Computed values

Compound & Symmetry & Theory & Wavenumber of the lowest-lying optical phonon at the Brillouin zone centre (negative if imaginary) [1/cm] \\
\hline
LaCo₂Ge₂ & I4/mmm & DFT-r2SCAN & 128.6 \\